At the DFT (PBEsol) level, Au6CdS6Zr (space group R3) shows an electron effective mass of 0.34 electron masses.
According to r2SCAN meta-GGA, PbScAlSnO6 (space group R3) has a volume of 12.1 Å³ per atom.
According to r2SCAN meta-GGA, a (110)-oriented film of AgMgTiTl (with a thickness of about 10 Å) (remark: doubtful) has a density of states at the Fermi level of 0.722 states/eV per atom.
At the SevenNet-0 (machine-learned potential) level, a (010)-oriented NiPdSi2 surface (space group P21/m) (10.2 Å slab) shows a surface energy of 1.10 J/m².
According to DFT (PBEsol), a (001)-oriented R-MnO2 surface (7.0 Å slab) (remark: not the ground state) has an ionization energy of 6.38 eV.
According to HSE06@PBE, GeSiN2O (space group P21) has a calculated band gap of 5.37 eV.
According to MACE-MPA-0 (machine-learned potential), a neutral Ga vacancy in InGa2Sb3 (space group I-4m2) (30-atom cell, from the pure elements) has a formation energy of 1.36 eV.
According to DFT (PBE), a (100)-oriented Al4CuRu surface (space group P4/nmm) (6.2 Å slab) has a mean distance to the nearest neighbour of 2.482 Å, a distance between the film's outermost nuclei of 4.304 Å and a shortest distance between two atoms of 2.464 Å.